DFT results

compound, symmetry, system, method, remark, result
β-silicon nitride, P63/m, "substitutional Sb impurity at the N site, charge +1, spin 1/2, on the N site with 3 Si at a mean 1.74 Å, about Cs symmetry, nucleus: Si with 3 N at 1.72 to 1.77 Å and 1 Sb at 2.41 Å, 2.41 Å from the atom with the most spin, mean of 2 alike", r2SCAN on HSE06 geometries, this charge is never the stable one; the isotropic part lacks core polarization, Si-29 contact hyperfine constant 6.82 MHz; ²⁹Si dipolar hyperfine coupling T (A∥ = a_iso + 2T) -1.93 MHz
"organosilicate glass (SiCOH) in porous form (methyl:Si = 2:3, cell formula Si27C18O45H54)", -, "reaction Si-O + HF → Si-F + H-O of one molecule with one Si-O bond, for one reaction site picked to give a low-energy product, where O joining 2 Si at 138° is displaced from Si bonded to 3 O and 1 C, breaking a 1.63 Å bond", rev-vdW-DF2 on r2SCAN+rVV10 geometries, "barely checked against measurements; the glass is a bond-switching model; probably about 0.2 eV too low, to judge by coupled cluster on molecules; the highest of 2 saddles", energy of the activated complex relative to the free gas and the bare glass 0.81 eV; reaction barrier measured from the molecule's most stable state beside the bond 1.15 eV
gas-phase ion-pair formation e⁻ + SiMe(OMe)2 → Si(OMe)2⁺ + CH3⁻ + e⁻, -, -, CCSD(T)//ωB97X-D3(BJ), not checked against measurements, thermochemical threshold at 0 K 10.19 eV
a-HfO2 (6.7 OH/nm²), -, "reaction OH* + iPrOH → OiPr* + H2O (iPrOH = isopropanol), in-plane cell area 1.19 nm²", r2SCAN+rVV10, one patch of a glass that a learned potential made, H–O separation at the saddle point for the bond that forms 1.24 angstrom; Hf–O separation at the saddle point for the bond that forms 2.21 angstrom; dTS(O–H) of the bond cleaved in the reaction 1.18 angstrom; dTS(Hf–O) of the bond cleaved in the reaction 2.32 angstrom; lower limit of the transition-state imaginary frequency 594 1/cm; zero-point energy correction to the transition-state energy relative to the separated reactants -0.07 eV
"wz-GaN:Mg,Si with 16.7% Mg and 16.7% Si as percentages of all cation sites", -, "σ = 0, single SQS configuration, Ga32Mg8Si8N48", HSE06 on r2SCAN+rVV10 geometries, this method missed its lab check, calculated band-gap energy (counting any defect levels) 3.03 eV
a regular Si-O bond near the interface of amorphous SiO2 on amorphous InGaZnO4, -, "0.1 Å into the amorphous InGaZnO4 from interface 2, total charge 0, reaction: Si-O + H2O → Si-OH + H-O", HSE06, one path at one site in one model; the products have a lower arrangement; not checked against measurements, "final-state energy, EFS, with the bare neutral site and H2O in the gas phase as the energy zero 0.97 eV"
gaseous SiH(OH)2, -, name: hydridodihydroxosilicon, ωB97M-V without VV10//ωB97X-D3(BJ), -, permanent electric dipole moment 1.78 D
the gas-phase dissociation SeO2F → SeOF + O, -, -, r2SCAN-D4//ωB97X-D3(BJ), not checked against measurements, bond dissociation energy D_0 2.72 eV